| formula | case | theory | remark | Arrhenius activation energy of molecular desorption (250 °C) [eV] | log10 of the rate constant of molecular desorption in s⁻¹ (150 °C) | log10 of the rate constant of molecular desorption in s⁻¹ (250 °C) | log10 of the rate constant of molecular desorption in s⁻¹ (350 °C) |
|---|---|---|---|---|---|---|---|
| amorphous SiO2 with 4.1 OH per nm² | bis(cyclopentadienyl)cobalt adsorbed on a full inhibitor layer of acetic acid (bound by AcOH + OH* → C2H3O2* + H2O; 3.4 per nm²), 1.45 nm² cell | transition-state theory on rev-vdW-DF2//r2SCAN+rVV10 | not checked against measurements; one patch of a glass that a learned potential made; the slab has a lower form; with estimated vibrations | 0.43 | 11.1 | 12.1 | 12.7 |